Calculated properties

According to HSE06 hybrid DFT, La2NiRhO6 in P2_1/c has a sizes of the largest moments within atomic spheres (Ni) of 1.68 μB and a sizes of the largest moments within atomic spheres (Rh) of 0.56 μB.

At the r²SCAN with spin–orbit coupling level, Ba3CeHf2O9 in P-3m1 shows a valence spin splitting of 0.00 meV, a valence spin splitting coefficient α of 0.00 eV Å, a conduction spin splitting of 0.00 meV and a conduction spin splitting coefficient α of 0.00 eV Å.

At the r2SCAN meta-GGA level, rubidium hexafluoroiridate(V) in R-3m shows an energy above hull of 0.0 meV/atom, a cohesive energy of 3.79 eV/atom, a density of 4.97 g/cm³ and a formation energy with spin-orbit coupling of -2.170 eV/atom.

At the r2SCAN meta-GGA level, VRhIrGa in I-4m2 shows a formation energy of -0.60 eV per atom.

At the HSE06 hybrid DFT level, Pb10O4(BO3)3I3 in Cc shows a calculated band gap of 3.30 eV.

According to r²SCAN+U+rVV10, FeVCl6 in C2/c has an electrons per atom (filled shells, Fe 3d) of 5.8, a band centre from the valence band top (filled shells, Fe 3d) of -6.43 eV, an electrons per atom (filled shells, V 3d) of 3.4, a band centre from the valence band top (filled shells, V 3d) of -1.86 eV, an electrons per atom (filled shells, Cl 3p) of 5.5 and a band centre from the valence band top (filled shells, Cl 3p) of -2.54 eV.

At the r²SCAN+rVV10 level, BiBr2Cl in C2/m shows a mean Bader charge (Bi) of 1.59 e, a mean Bader charge (Br) of -0.50 e and a mean Bader charge (Cl) of -0.59 e.

At the r2SCAN meta-GGA level, K3Sr2SbO6 in C2/m shows a nearest neighbours (Sb–O) of 2.04 Å, a nearest neighbours (Sr–O) of 2.52 Å and a nearest neighbours (K–O) of 2.67 Å.